Calculated properties

| Compound | Case | Method | Remark | Result |
|---|---|---|---|---|
| the reaction SiHCl3* → SiCl3* + H* on Si-terminated NbSi2(10-12) precovered with 13.7 Si per nm² | 1.53 nm² cell | RPBE//rev-vdW-DF2 | the layer has a lower arrangement that the search missed; the surface itself rearranges; the reactant is unbound in this method, so this means little | activation energy from the adsorbed reactant 0.72 eV |
| 4H-SiC | Al atom occupying a C lattice site (Al_C), C site with quasi-cubic stacking, spin magnetic moments of 1 μB in the +2 charge state and 2 μB in the +1 charge state, with the +1 state in a metastable atomic configuration | DD-r2SCAN | the same atoms are lower as another defect; the spin is unsure; such values missed their lab check | ΔE_rel at q = +2, initial geometry q = +1 0.65 eV; Huang-Rhys parameter for charge state +2, from the relaxed geometry of charge state +1 16; accepting-mode phonon energy ħΩ for charge state +2, along the +2/+1 configuration coordinate 36 meV; ΔE_rel at q = +1, initial geometry q = +2 1.08 eV; Huang-Rhys parameter for charge state +1, from the relaxed geometry of charge state +2 37; accepting-mode phonon energy ħΩ for charge state +1, along the +2/+1 configuration coordinate 27 meV |
| In on Si's site with added H near the interface of SiO2 on Si(001) (model 3) | 3.4 Å into the Si from interface 1 | TASK | one site in one model; one charge is only metastable; the passivant doesn't stay bonded at the defect; its rebonding leaves an atom further out short of a bond; its depth differs with its charge; the same calculation in HSE06 missed its lab check | (0/-1) charge transition level above the Si VBM 1.60 eV; (0/-2) charge transition level above the Si VBM 1.27 eV |
| hydroxylated monoclinic HfO2(-111), with 2.3 terminal OH and 2.3 bridging OH per nm² | etch step HCl(g) → Cl (on 1 Hf) + H (on 1 O), with the surface's H-O formed, and O-H parted (HCl splitting its H-Cl bond, starting over Hf and O), 1.31 nm² cell | r2SCAN+rVV10 | - | zero-point energy change upon adsorption prior to reaction 0.06 eV; reaction ZPE change, ΔZPE_rxn (product minus separated reactants) 0.17 eV |
| tetragonal (P42/nmc) HfO2 co-doped with 6.25 at.% La and 6.25 at.% P (cation basis) | zero external stress, random alloy modelled by one Hf28La2P2O64 SQS | HSE06 on r2SCAN+rVV10 geometries | not checked against measurements; the tetragonal cell is distorted, and is tetragonal only on average | calculated band gap (counting any defect levels) 6.12 eV |
| interstitial H near the Si(001)/Si2N2O interface | on the a-Si2N2O side, 0.4 Å from interface 2, bonds to N: 1 at charge +1, 1 at charge -1 | HSE06 hybrid DFT | one site in one model; one charge is only metastable; the H stays a proton, with its electrons on the stack's own atoms; this method missed its lab check; includes rebonding | vertical (Franck–Condon) transition level from charge state 0 to +1, above E_V of Si 0.03 eV; relaxation energy after the vertical transition from charge 0 to +1 1.80 eV; ΔQ between the relaxed geometries of charge states +1 and 0 10.4 amu^½ Å |
| fluorinated monoclinic ZrO2(-111) surface with 18.0 F atoms per nm² | recoil ejection of O from the surface, kick 50° from the outward normal at a random open azimuth to the O atom with 3 O-Zr bonds to the surface, 1.89 Å below the highest atom, 1.33 nm² cell at 0 K | r2SCAN+rVV10 on r2SCAN geometries | not checked against measurements | neutral O removal energy at frozen geometry 9.62 eV |
| non-crystalline In-Ga oxide of metal composition In:Ga = 1:1 | O atom (bonded to 4 Ga at 1.85 to 2.25 Å), defect-free, melt-quenched sample 5 | r2SCAN with semicore states | such values missed their lab check; a learned potential made the glass | C_Q(¹⁷O) 3.73 MHz |
| Mo-substituted 2H-WS2 (P63/mmc, 4.17% of W replaced, N_Mo = 7.7×10²⁰ cm⁻³) | periodically doped bulk layered solid, neutral dopants, cell held at the pristine r2SCAN+rVV10 size and shape, no spin-orbit interaction | r2SCAN on r2SCAN+rVV10 geometries | the same calculation in HSE06 missed its lab check | calculated doping-induced change in the separation of the host-like conduction and valence band edges -0.006 eV |
| CH2OH* dissociation into CH2* and OH* on Rh(100) | - | r2SCAN+rVV10//rev-vdW-DF2 | not checked against measurements | reaction energy relative to isolated adsorbed species, without coadsorbate interactions -0.74 eV |
| one F atom replacing one O atom in amorphous Ga-Zn oxide (Ga:Zn atomic ratio 1:5) | on O site, pre-defect bond distances to Ga/Zn/Zn = 1.81/1.86/1.92 Å | HSE06 hybrid DFT | a learned potential made the glass; not checked against measurements; one site in one model | Fermi level, counted upwards from the conduction band minimum, at which the ion takes two electrons and parts into a neutral O vacancy and a distant ion (charge +1) 0.10 eV |
| initially bare Ir(100), after adsorbing 13.6 N per nm² | reaction NH3(g) → N(surface) + 3/2 H2(g), 1.18 nm² cell | rev-vdW-DF2//r2SCAN+rVV10 | r2SCAN+rVV10 missed its lab check; a rebuilt layer, which a real surface needn't reach | mean reaction energy between zero coverage and this coverage 1.21 eV |
| an adatom of Ni on free-standing monolayer WS2 (2H) under 2% biaxial tension | - | dielectric-dependent range-separated hybrid r2SCAN | such values missed their lab check | donor level (+1/0) above E_v 0.47 eV; donor level (+1/0) below E_c 1.95 eV; absolute (+1/0) transition level (vacuum level = 0) -5.85 eV |
| gaseous CoCp(chd) | name: (1,3-cyclohexadiene)(cyclopentadienyl)cobalt | G0W0@ωB97X-D3(BJ)//ωB97X-D3(BJ) | not checked against measurements | binding energy of the occupied level numbered 1 from the HOMO, degenerate sets counted once 7.2 eV; binding energy of the occupied level numbered 2 from the HOMO, degenerate sets counted once 7.3 eV; binding energy of the occupied level numbered 3 from the HOMO, degenerate sets counted once 7.8 eV; binding energy of the occupied level numbered 4 from the HOMO, degenerate sets counted once 8.3 eV; binding energy of the occupied level numbered 5 from the HOMO, degenerate sets counted once 8.3 eV; binding energy of the occupied level numbered 6 from the HOMO, degenerate sets counted once 9.2 eV |
| all-amorphous Al2O3-on-In3GaZn2O8 stack | O atom (bonded to 1 H at 0.97 Å and 2 Al at 1.79 to 1.85 Å; bonded to the added H; 3.8 Å into the amorphous Al2O3 from the interface) at an O vacancy with added H (charge +3; 4.7 Å into the amorphous Al2O3 from the interface) in a stack | r2SCAN ΔSCF on HSE06 geometries | atoms' shifts narrowly missed their lab check; one small model of the interface; includes a wider rearrangement of the stack; atoms move off their sites; the passivant doesn't stay bonded at the defect | O 1s chemical shift from the average binding energy in the bulk-like region of the amorphous Al2O3 in the absence of the defect 2.47 eV |
| hydroxylated α-cristobalite SiO2(101) with 4.9 single silanols per nm² | reaction O-Ta(NMe2)4* + O3 → O-Ta(NMe2)3(NMeCH2-OOOH)* (oxidant's insertion; following O-H* + Ta(NMe2)5 → O-Ta(NMe2)4* + HNMe2; the grafted Ta is bonded to one O of the surface), in-plane supercell area 1.63 nm² | r2SCAN+rVV10 | - | d_C-O (new bond, final state) 1.47 angstrom; d_H-O (new bond, final state) 0.97 angstrom |